DFT results

Task: estimate the PBEsol ΔSCF on HSE06 geometries result for a C atom (bonded to 1 H at 1.09 Å and 3 Si at 1.85 to 1.86 Å; bonded to the added H; 3.9 Å into the 4H-SiC from the interface at the Si face (0001) of 4H-SiC) at a Si vacancy with added 2 H (charge -1; spin moment 1 μB; 3.4 Å into the 4H-SiC from the interface at the Si face (0001) of 4H-SiC) in a stack of SiO2/4H-SiC (polar faces) (remark: atoms' shifts narrowly missed their lab check; one small model of the interface).
Answer: initial-state part of the defect-induced C 1s BE shift (same atom, with vs. without the defect) -0.78 eV and C 1s chemical shift due to final-state effects, relative to the same atom in the defect-free system 0.26 eV